{"compound": "hexagonal V4InGaC2", "space_group": "P-6m2, hexagonal", "system": "(0001)-oriented surface, another cut", "method": "r2SCAN", "surface formation energy [J m⁻²]": 1.86}
{"compound": "Nb2Fe3Al", "space_group": "P63/mmc", "system": "(11-20) surface", "method": "r2SCAN", "surface formation energy [J m⁻²]": 2.49}
{"compound": "tetragonal Lu2Cu2Sn", "space_group": "P4/mbm, tetragonal", "system": "(100)-oriented surface", "method": "r2SCAN", "surface formation energy [J m⁻²]": 1.43}
{"compound": "triclinic Hg3Cd8WTe12", "space_group": "P1, triclinic", "system": "(101)-oriented surface", "method": "r2SCAN+rVV10", "remark": "perhaps lowered by a distortion", "surface formation energy [J m⁻²]": 0.34}
{"compound": "hexagonal Nb5Si3 (pentaniobium trisilicide)", "space_group": "P63/mcm, hexagonal", "system": "(0001)-oriented surface", "method": "r2SCAN", "surface formation energy [J m⁻²]": 2.03}
{"compound": "trigonal NaBaYF6", "space_group": "P3, trigonal", "system": "(01-11)-oriented surface", "method": "r2SCAN", "surface formation energy [J m⁻²]": 0.46}
{"compound": "monoclinic Rh16Pt7Ge", "space_group": "Cm, monoclinic", "system": "(111)-oriented surface", "method": "r2SCAN", "surface formation energy [J m⁻²]": 2.33}
{"compound": "BaPd2Zn2", "space_group": "Fddd", "system": "(133) surface", "method": "r2SCAN", "surface formation energy [J m⁻²]": 0.81}
{"compound": "Ta3NbC4", "space_group": "P-6m2", "system": "(20-21) surface", "method": "r2SCAN", "surface formation energy [J m⁻²]": 2.62}
{"compound": "InGeTe2", "space_group": "R-3m", "system": "(10-17) surface", "method": "r2SCAN", "surface formation energy [J m⁻²]": 0.22}
{"compound": "orthorhombic NaInCl4 (sodium tetrachloroindate)", "space_group": "Pbcn, orthorhombic", "system": "(021)-oriented surface", "method": "r2SCAN+rVV10", "surface formation energy [J m⁻²]": 0.27}
{"compound": "monoclinic Pd4AlGe3", "space_group": "Cm, monoclinic", "system": "(101)-oriented surface", "method": "r2SCAN", "surface formation energy [J m⁻²]": 1.03}